## 4H-SiC, Gd$_{\mathrm{Si}}$ defect, 4H polytype, quasi-cubic (k) Si site, charge -1, no free-carrier scattering, 1e20 defects/cm³, averaged over directions
HSE06 (partly with r2SCAN force constants) + T-matrix and Boltzmann transport results
remark: the same calculation in r2SCAN missed its lab check on dopants that give free carriers; from a small supercell, whose images affect the defect strongly
phonon thermal conductivity at room temperature with the defect's mass mismatch but unchanged force constants: 157 W m⁻¹ K⁻¹

## a-SiO$_2$ (4.1 OH/nm²), reaction O-[C3H9Si]* + WF6 → O-WF5* + [C3H9Si]F at a full inhibitor layer of (dimethylamino)trimethylsilane (bound by SiMe3(NMe2) + H* → SiC3H9* + C2H7N; 2.8 per nm²), 1.45 nm² cell, gas at 10 Pa
transition-state theory on rev-vdW-DF2//r2SCAN+rVV10 results
remark: not checked against measurements; one patch of a glass that a learned potential made; the slab has a lower form; with estimated vibrations
log10 of the net turnover frequency in s⁻¹ at 250 °C, neglecting competing reactions: -15.4
log10 of the net turnover frequency in s⁻¹ at 400 °C, neglecting competing reactions: -12.2
log10 of the net turnover frequency in s⁻¹ at 550 °C, neglecting competing reactions: -10.2

## HF + Si(OH)$_2$(OSiH$_3$)(CH$_2$SiH$_3$) reaction yielding SiH$_3$(OH) + SiF(OH)$_2$(CH$_2$SiH$_3$) in water, undissociated molecules at 1 mol/L in pure water, no explicit solvent
PBE0-D3(BJ)/SMD//B3LYP-D4 results
remark: checked against only a few measurements; the continuum hydrates HF too weakly
ΔG of reaction (25 °C): -29.9 kJ/mol

## Rh(C2H4)2(acac) adsorbed on Rh(211) precovered with 11.2 B per nm², 1.78 nm² cell, acac: acetylacetonate
rev-vdW-DF2 results
remark: this method missed its lab check on clean surfaces
adsorption energy E$_{ads}$ (negative = bound): -2.74 eV

## gaseous TaCl4(acac), name: (acetylacetonato)tetrachlorotantalum
ωB97M-V without VV10//ωB97X-D3(BJ) results
permanent electric dipole moment: 6.94 D

## amorphous InGaZnO$_4$, Zn atom (bonded to 5 O; to 4 O without the defect; 3.92 Å from the defect) at interstitial H (charge -1; as a hydroxyl; nearest metals Zn at 2.4 Å, Zn at 2.4 Å, Zn at 2.5 Å, In at 2.7 Å and Ga at 2.8 Å)
LAK on r2SCAN geometries results
remark: such values missed their lab check; a learned potential made the glass; metals trap two of the electrons, and in HSE06 such forms are almost never as stable as charge +1; includes a lasting rearrangement of the glass
C_Q (e²qQ/h) of ⁶⁷Zn: 27.3 MHz

## clean Cu(111) surface, reaction HfCp(NMe2)3 → C11H22HfN3* + H* (by C-H scission; HfCp(NMe2)3 = (cyclopentadienyl)tris(dimethylamido)hafnium) at a full inhibitor layer of methanethiol (bound by MeSH → CH3S* + ½ H2; 6.1 per nm²), less one molecule per cell,, 1.48 nm² cell, gas at 10 Pa
transition-state theory on r2SCAN+rVV10 results
remark: not checked against measurements; an unconfirmed saddle; the inhibitors move aside, over an unknown barrier; with estimated vibrations
activation energy for reaction out of the adsorbed state from the Arrhenius equation at 250 °C: 0.75 eV
lg(A/s⁻¹) for the forward reaction of the adsorbed reactant, T = 250 °C: 12.7
log10 of the first-order rate constant for reaction of the adsorbed species, in s⁻¹, at 250 °C: 5.5
log10 of the reaction probability at 250 °C: -6.2

## perovskite-type SrTiO$_3$ in which tin replaces 6 of the titanium atoms in 8 formula units, one quasi-random cell, stress-free, space group P21, pseudocubic axes a ≤ b ≤ c, single domain at 0 K and fixed strain
r2SCAN+rVV10 with PBEsol's Born charges and ε∞ results
remark: this method missed its lab check; omits the quantum motion that keeps real SrTiO3 non-polar
smallest principal static dielectric constant ε$_s$,min: 20.4
intermediate principal component of the diagonalized static dielectric tensor: 23.0
maximum principal static relative permittivity: 25.7

## gaseous Co(SiH3)(CO)3, name: tricarbonyl(silyl)cobalt
ωB97M-V without VV10//ωB97X-D3(BJ) results
permanent electric dipole moment: 1.41 D

## gas-phase ligand exchange Ru(Me-amd)2(CO)2 + AlH3 → RuH(Me-amd)(CO)2 + AlH2(Me-amd), Me-amd: N,N'-dimethylacetamidinate
PBE0-D3(BJ)//ωB97X-D3(BJ) results
remark: not checked against measurements; one step's saddle wasn't found in DFT
relative enthalpy ΔH of the singlet TS in step 1 of 2 at 298 K (separated reactants as zero): -91.1 kJ/mol

## mono-F-terminated Si(100)-(2×1) (one F bonded to each dimer atom), etch step (*Si)SiF3 → *SiF + SiF2(g) (SiF2 leaving; once the site has reacted with 2 F2), 1.18 nm² cell
RPBE//r2SCAN+rVV10 results
remark: not checked against measurements
ΔE$_{rxn}$ (to adsorbed products): 1.60 eV

## hydroxylated (001) surface of monoclinic HfO$_2$ with 7.6 bridging OH groups per nm², N atom (in C8H25HfN4; bonded to 2 C and Hf; one of 2 alike) of reacted Hf(NMe2)4 (turned into C8H25HfN4 (with H from the slab, on Hf and O)), coverage 0.95 per nm²
HSE06 ΔSCF on r2SCAN+rVV10 geometries results
remark: its lab check passed, but had no case like this; other products may be lower
N 1s core-electron binding energy (CEBE) from the adsorbate-free substrate's vacuum level on a scale anchored to one measured line: 402.84 eV

## isolated slab with 8 metal-atom layers built from bulk ferroelectric Pca21 ZrO$_2$ in the (110) orientation, polar axis c, with 3 HCl taken up on each face per 37 Å² cell
LDA on r2SCAN+rVV10 geometries results
remark: not checked against measurements
E$_{surf}$ (mean of both faces, relative to the crystal and free HCl at 0 K): -0.70 J/m²
energy above the monoclinic bulk (space group P21/c), with HCl referenced to the free molecule at 0 K: -162.1 meV per cation
bulk energy of the parent phase with respect to monoclinic P21/c bulk: 40.1 meV per cation
ΔE per adsorbed HCl with respect to the clean film (negative when adsorption is favored): -1.871 eV

## bare Al(111) following oxygen adsorption, 10.9 × 10¹⁴ cm⁻² O added, reaction H2O(g) → O(surface) + H2(g), 0.83 nm² cell
RPBE//r2SCAN+rVV10 results
remark: r2SCAN+rVV10 missed its lab check
coverage-averaged reaction energy, 0 → this coverage: -1.82 eV

## Al$_{0.75}$Sc$_{0.25}$N with 6.25% cation-site Hf doping compensated by 2.08% cation-site vacancies in the layered-hexagonal (h-BN-type) phase, layers held planar, stress-free, one quasi-random Al32Sc12Hf3N48 cell
PBEsol results
remark: the same calculation in HSE06 missed its lab check
calculated VBM–CBM gap (counting any defect levels): 1.70 eV

## Sb atom adsorbed on the surface of a freestanding 1T-HfS$_2$ monolayer
rev-vdW-DF2 results
remark: not checked against measurements
uncharged defect formation energy with solid antimony as the reservoir: 2.09 eV

## gas-phase DEA channel SeO$_2$(OH) + e⁻ → SeO$_2$⁻ + OH
ωB97M-V//ωB97X-D3(BJ) results
remark: not checked against measurements
thermochemical threshold at 0 K: -0.90 eV

## α-GeTe [R3m], interstitial Ni
r2SCAN+rVV10 with HSE06 band edges results
remark: a lower state may be missing; this method missed its lab check
only stable charge state: 0.00 e

## the reaction IrF* → Ir* + F* on Ir(111) precovered with 3.9 C per nm², 1.03 nm² cell
r2SCAN+rVV10//rev-vdW-DF2 results
remark: the same calculation in rev-vdW-DF2 missed its lab check on clean surfaces' barriers; the saddle has no imaginary mode on a rigid slab; the layer rearranges into a higher form than its reference, and a lower one may exist; the search may have missed a lower arrangement of the layer
intrinsic activation energy of the surface step, from the adsorbed reactant: 1.76 eV
reverse activation energy relative to the separately adsorbed products: 0.38 eV
E$_{TS}$(covered) − E$_{TS}$(clean), both relative to the gas phase: 0.33 eV

## gas-phase reaction MoF4Cl → MoF4 + Cl
a collision-limit estimate on r2SCAN-D4//PBE0-D3(BJ) results
remark: not checked against measurements
log₁₀ of the upper-bound high-pressure-limit rate coefficient in s⁻¹ at 200 °C: -15.7
log₁₀ of the upper-bound high-pressure-limit rate coefficient in s⁻¹ at 300 °C: -10.0
log₁₀ of the upper-bound high-pressure-limit rate coefficient in s⁻¹ at 400 °C: -6.1

## Cu in place of one Co atom in the top plane of the ferromagnetic Co(0001) surface
rev-vdW-DF2 results
remark: this method missed its lab check on pure metals
reaction energy for substituting Cu for Co, consuming solid Cu and forming ferromagnetic solid Co: 0.08 eV
impurity segregation energy, E(this site) − E(same site type 4.0 Å deep): -0.36 eV

## decomposition of surface-bound CH$_3$C(C)CC(CH$_3$)CHO to surface-bound CH$_3$C(C)CC(CH$_3$)CO and hydrogen adatom on Ru(10-11)
optB88-vdW//rev-vdW-DF2 results
remark: not checked against measurements
reaction energy at infinite separation of the adsorbed species: -0.48 eV

## gaseous PBr, name: phosphorus monobromide
ωB97X-D3(BJ) results
interatomic distance d(P-Br): 2.165 Å

## gaseous CHCCHO, 10 Pa in 100 Pa of N2
unimolecular rate theory on CCSD(T)//PBE0-D3(BJ) results
remark: the same calculation in ωB97M-V missed its lab check on main-group rates; faster routes may be missing
log10 of the upper limit to the total single-step unimolecular decomposition rate in s⁻¹ at 100 °C: -36.6
log10 of the upper limit to the total single-step unimolecular decomposition rate in s⁻¹ at 200 °C: -25.6
log10 of the upper limit to the total single-step unimolecular decomposition rate in s⁻¹ at 300 °C: -18.5
log10 of the upper limit to the total single-step unimolecular decomposition rate in s⁻¹ at 400 °C: -13.7

## the reaction MoO(NH3)Cl4* → MoO(NH2)Cl4* + H* on Mo/N-terminated β-Mo2N(001)
r2SCAN+rVV10//rev-vdW-DF2 results
remark: the same calculation in rev-vdW-DF2 missed its lab check; a much lower path may exist
intrinsic activation energy of the surface step, from the adsorbed reactant: 2.04 eV

## Si$_{0.5}$Ge$_{0.5}$(100)-(2×1) surface, each dimer atom capped by one H, etch step H(g) → H (on its neighbour Si), with the surface's Ge-Si parted (the first reaction of H• near the Ge-Si dimer bond of (*Si)2(*SiH)GeH), at a site where one Si atom starts bonded to H at 1.49, Ge at 2.38, Ge at 2.39, Ge at 2.44 Å, 1.22 nm² cell
r2SCAN+rVV10 results
remark: one random arrangement of the alloy
bond distance of the new Si–H bond in the final state: 1.50 Å

## orthorhombic BaSn [Cmcm], axes c < a < b
PBEsol + Boltzmann transport with electron-phonon scattering results
remark: the same calculation in r2SCAN missed its lab check on Hall coefficients for a constant mean free path; so anisotropic that a polycrystal's value can lie far from the mean; the functionals disagree on the Hall coefficient's sign
normal Hall coefficient at 295 K (low field along a, negative for n-type conduction): 0.270 ×10⁻¹⁰ m³/C
295 K ordinary Hall coeff. (low field, B along b, − for electrons, + for holes): 37.5 ×10⁻¹⁰ m³/C
low-field ordinary Hall coefficient R$_H$ at 295 K for B ∥ c: -1.99 ×10⁻¹⁰ m³/C
low-field ordinary Hall constant at 295 K, averaged over field directions (positive if hole-like): 11.9 ×10⁻¹⁰ m³/C
phonon-limited Hall mobility at 295 K from direction-averaged transport coefficients: 18 cm² V⁻¹ s⁻¹

## rutile TiO2 with 2 Al for Ti and 1 O vacancy in 8 formula units, lowest arrangement found, (001) film clamped to the lattice of RuO2, space group Cm, the ideal rutile cell's axes a ≤ b
PBEsol on r2SCAN+rVV10 geometries results
remark: this method missed its lab check
ion-clamped dielectric constant in the a direction: 5.69
bb component of the electronic dielectric tensor: 5.69
optical permittivity ε$_∞$ along c: 6.53

## the Os adatom on Al-terminated CsCl-type OsAl(100), ideal cut, lowest-energy termination
RPBE results
remark: not checked against measurements; uses lower magnetic states in which it wasn't relaxed
effective formation energy (stoichiometric bulk reference, 300 °C): 1.68 eV

## CH$_2$C(CH)CH$_2$ adsorbed on the nitrogen-terminated (10-11) face of epsilon-phase TaN
r2SCAN+rVV10//rev-vdW-DF2 results
remark: the same calculation in rev-vdW-DF2 missed its lab check
formation energy relative to CH$_4$(g) and H$_2$(g): 2.77 eV

## SiBrCH$_3$* dissociation to CH$_3$* + SiBr* on NbSi$_2$(10-12)-Si
rev-vdW-DF2 results
remark: this method missed its lab check
intrinsic activation energy of the surface step, from the adsorbed reactant: 1.10 eV

## zincite (ZnO), N$_{\mathrm{i}}$ defect, charge 0, Cs symmetry, local vibrational mode: the 3rd highest of 3, in a phonon gap
r²SCAN results
remark: its lab check passed, but had no case like this
ν$_{harm}$(¹⁵N) − ν$_{harm}$(¹⁴N) for isotopic substitution of the defect N: -2.7 1/cm
harmonic wavenumber shift Δν for ¹⁸O-for-¹⁶O substitution at one oxygen atom 1.37 Å from the defect's nitrogen: -6.9 1/cm